## decomposition of surface-bound MoO$_{2}$Cl to surface-bound MoOCl and O on Mo(110) already carrying 8.0 O adatoms per nm², 1.12 nm² cell
harmonic transition-state theory on optB88-vdW//rev-vdW-DF2 results
remark: the same calculation in rev-vdW-DF2 missed its lab check on clean surfaces' barriers; the barrier may be too high, as the path starts above the reactants' lowest state; the saddle has no imaginary mode on a rigid slab; the layer rearranges into a higher form than its reference, and a lower one may exist
log10 of the backward rate constant in site⁻¹ s⁻¹ at 300 °C and unit coverages: 6.6

## reaction Ru(EtCp)(dmpd)* + H* → Ru(dmpd)* + EtCpH* on Ru(0001), EtCpH: 1-ethylcyclopentadiene, dmpd: 2,4-dimethylpentadienyl
harmonic transition-state theory on optB88-vdW//rev-vdW-DF2 results
remark: the same calculation in rev-vdW-DF2 missed its lab check on barriers; the path may rise further; only an estimate, as no saddle converged
log10 of the backward rate constant in site⁻¹ s⁻¹ at 300 °C and unit coverages: -9.6

## fragmentation of adsorbed SiHCH$_{3}$ into CH$_{3}$ and SiH adspecies on Si-terminated t-MoSi$_{2}$(112)
harmonic transition-state theory on r2SCAN+rVV10//rev-vdW-DF2 results
remark: the same calculation in rev-vdW-DF2 missed its lab check on barriers; the surface itself rearranges
log10 of the backward rate constant in site⁻¹ s⁻¹ at 300 °C and unit coverages: 0.5

## bond scission in adsorbed SiBr$_{2}$ yielding SiBr* + Br* on the Si/Ti-terminated (131) plane of the C54 polymorph of TiSi$_{2}$ (Miller indices for a < b < c)
harmonic transition-state theory on RPBE//rev-vdW-DF2 results
remark: a lower minimum than the products' lies just after the saddle; no saddle, as the path falls straight to the products; a reactant or product has no intact minimum
log10 of the backward rate constant in site⁻¹ s⁻¹ at 300 °C and unit coverages: 13.1

## Ti(CH$_{3}$C(CH$_{2}$)CH$_{3}$)Cl$_{3}$(ad) → TiCl$_{3}$(ad) + CH$_{3}$C(CH$_{2}$)CH$_{3}$(ad) (γ-TiAl(110) slab, Al termination)
harmonic transition-state theory on RPBE//rev-vdW-DF2 results
remark: may include the slab's own magnetism
log10 of the backward rate constant in site⁻¹ s⁻¹ at 300 °C and unit coverages: 3.6

## step in which adsorbed IrHCl₂ and adsorbed H react to give adsorbed IrCl₂ and adsorbed H₂ on Ir(111)
harmonic transition-state theory on r2SCAN+rVV10//rev-vdW-DF2 results
remark: the same calculation in rev-vdW-DF2 missed its lab check on barriers; a bond is so stretched that an adsorbate may be little more than its pieces; only an estimate, as no saddle converged
log10 of the backward rate constant in site⁻¹ s⁻¹ at 300 °C and unit coverages: 8.6

## AlH(CH$_{3}$)$_{2}$F* → Al(CH$_{3}$)$_{2}$F* + H* on Al/Ir-terminated IrAl(110)
harmonic transition-state theory on r2SCAN+rVV10//rev-vdW-DF2 results
remark: the same calculation in rev-vdW-DF2 missed its lab check on barriers
log10 of the backward rate constant in site⁻¹ s⁻¹ at 300 °C and unit coverages: 11.3

## dissociation of adsorbed BC into adsorbed B and C on the Si-terminated (111) surface of CoSi$_{2}$
harmonic transition-state theory on optB88-vdW//rev-vdW-DF2 results
remark: the same calculation in rev-vdW-DF2 missed its lab check on barriers; the surface itself rearranges
log10 of the backward rate constant in site⁻¹ s⁻¹ at 300 °C and unit coverages: 8.6

## H atom transfer from adsorbed CH$_{3}$NH$_{2}$ to the Al-terminated Al$_{3}$Ta(110) surface, leaving CH$_{2}$NH$_{2}$*
harmonic transition-state theory on r2SCAN+rVV10//rev-vdW-DF2 results
remark: the same calculation in rev-vdW-DF2 missed its lab check on barriers; a lower minimum than the products' lies just after the saddle
log10 of the backward rate constant in site⁻¹ s⁻¹ at 300 °C and unit coverages: 3.0

## the reaction Rh(C2H4)2(Cp)* + H* → Rh(C2H4)2* + CpH* on Rh(211)
harmonic transition-state theory on r2SCAN+rVV10//rev-vdW-DF2 results
remark: the same calculation in rev-vdW-DF2 missed its lab check on barriers; a pose with a barely broken bond is lower; only an estimate, as no saddle converged; the slab's lower magnetic state isn't used
log10 of the backward rate constant in site⁻¹ s⁻¹ at 300 °C and unit coverages: -5.3

## splitting of an adsorbed Si$_{2}$H$_{6}$ molecule into 2 SiH$_{3}$ adspecies on Ni/Si-terminated NiSi(111)
harmonic transition-state theory on RPBE//rev-vdW-DF2 results
log10 of the backward rate constant in site⁻¹ s⁻¹ at 300 °C and unit coverages: -7.1
reactive sticking coefficient at 300 °C (log10): -12.6

## the reaction WOF2* → WF2* + O* on Si-terminated tetragonal WSi2(112)
harmonic transition-state theory on rev-vdW-DF2 results
remark: this method missed its lab check on barriers; the surface itself rearranges
log10 of the backward rate constant in site⁻¹ s⁻¹ at 300 °C and unit coverages: 3.6

## reaction Al(N(CH3)2)(acac)* → Al(acac)* + N(CH3)2* on Al-terminated θ-CuAl2(001), acac: acetylacetonate
harmonic transition-state theory on rev-vdW-DF2 results
remark: this method missed its lab check on barriers; the surface itself rearranges
log10 of the backward rate constant in site⁻¹ s⁻¹ at 300 °C and unit coverages: 9.1

## the reaction Mo(NH3)(CO)2* → Mo(NH3)(CO)* + CO* on Mo/N-terminated β-Mo2N(001)
harmonic transition-state theory on RPBE//rev-vdW-DF2 results
remark: no saddle, as the path falls straight to the products
log10 of the backward rate constant in site⁻¹ s⁻¹ at 300 °C and unit coverages: 9.0

## H atom transfer from adsorbed CH$_{3}$C(CH$_{3}$)N to the Si-terminated TaSi$_{2}$(10$\bar{1}$2) surface, leaving CH$_{3}$C(CH$_{2}$)N*
harmonic transition-state theory on RPBE//rev-vdW-DF2 results
remark: the surface itself rearranges
log10 of the backward rate constant in site⁻¹ s⁻¹ at 300 °C and unit coverages: 5.3

## formation of PtCl(CO)₂* and HCl* from PtCl₂(CO)₂* and H* on the Si-terminated (011) facet of PtSi (unit cell with b < a < c)
harmonic transition-state theory on rev-vdW-DF2 results
remark: this method missed its lab check on barriers; a bond is so stretched that an adsorbate may be little more than its pieces; further bonds break past the saddle
log10 of the backward rate constant in site⁻¹ s⁻¹ at 300 °C and unit coverages: 11.1

## reaction Al(iPr-amd)Cl2* → Al(iPr-amd)Cl* + Cl* on Al/Co-terminated CoAl(110), iPr-amd: N,N'-diisopropylacetamidinate
harmonic transition-state theory on RPBE//rev-vdW-DF2 results
remark: the program warned about an electronic state
log10 of the backward rate constant in site⁻¹ s⁻¹ at 300 °C and unit coverages: -2.5